the cubic LuN(001) surface (space group #225) (11.9 Å thin film) was studied in GGA-PBE, where its average nearest-neighbor distance equals 2.301 angstrom, its geometric slab thickness excluding atomic radii equals 9.336 angstrom and its shortest interatomic distance equals 2.281 angstrom.
the phenacite-type Ge3N4(0001) surface (6.2 Å thin film) was studied in GGA-PBEsol, where its valence band maximum below the vacuum level equals 6.27 eV.
A (10-10)-oriented slab of GaAs (thickness t ≈ 10 Å) was studied in HSE06@PBE, where its valence band maximum below the vacuum level equals 5.24 eV.
Within PBE+D3(BJ), the neutral Mo vacancy (site 2 of 3) in monoclinic ordered W0.25Mo0.75S0.25Te1.75 (space group #6) (simulation box of 48 atoms) is found to have an average outward relaxation of the first-neighbor shell around the defect of -0.058 angstrom and a largest displacement magnitude among host-lattice atoms of 0.327 angstrom.